Simulation summary

crystal	space group	method	lowest optical phonon at the zone centre (negative if imaginary) [cm⁻¹]
Co1 Fe2 Ge1	F-43m, no. 216	DFT-r2SCAN	217.9